Within r2SCAN, TaAu7 in No. 229 is found to have a density of states within about 0.2 eV of the Fermi level of 1.343 states/eV per atom.

Within PBE, Pt2Si (diplatinum silicide) in No. 194 (at 8 gigapascals) is found to have a density of states within about 0.2 eV of the Fermi level of 0.446 states/eV per atom.

RhTe (rhodium monotelluride) in No. 225 was studied in PBE, where its density of states within about 0.2 eV of the Fermi level equals 0.859 states/eV per atom and its energy relative to the P63/mmc structure equals 249.1 meV/atom.

Ta2AsP in Imm2 (+1.5% uniaxial strain along [100]) was studied in PBEsol (remark: doubtful), where its density of states within about 0.2 eV of the Fermi level equals 0.141 states/eV per atom.

Within revTPSS, InAuP2 in P-4m2 is found to have a density of states within about 0.2 eV of the Fermi level of 0.196 states/eV per atom and a mean Fermi velocity of 6.272 10⁵ m/s.

Within PBEsol, Pt3Zn3Sn2 in Pmm2 (+2% biaxial strain in the (010) plane) is found to have a density of states within about 0.2 eV of the Fermi level of 0.365 states/eV per atom and a mean in-plane stress, positive in tension of 3.107 GPa.

Ca2SnPI3 in No. 123 was studied in MS2 (remark: doubtful: the k-mesh, or the interpolation on it, may be too coarse), where its density of states within about 0.2 eV of the Fermi level equals 0.068 states/eV per atom.

Within PBE, Hf3NiSi4 in No. 6 is found to have a density of states within about 0.2 eV of the Fermi level of 0.491 states/eV per atom.

SbB3N4 in Pmm2 (on the lattice of AlB3N4) was studied in rev-vdW-DF2, where its density of states within about 0.2 eV of the Fermi level equals 0.354 states/eV per atom.

Within PBEsol+SOC, ordered Ti0.5Zr0.5N in No. 123 (at 2 gigapascals) is found to have a density of states within about 0.2 eV of the Fermi level of 0.415 states/eV per atom and a mean Fermi velocity of 7.360 10⁵ m/s.

Within PBE, PtAuSn8 in C222 (-1.2% biaxial strain in the (010) plane) (remark: doubtful) is found to have a density of states within about 0.2 eV of the Fermi level of 0.457 states/eV per atom.

EuPd2Ge2 in No. 129 (+1.5% (110) biaxial strain) was studied in PW91 (remark: doubtful), where its density of states within about 0.2 eV of the Fermi level equals 0.977 states/eV per atom and its spin polarisation near the Fermi level equals 48.21 %.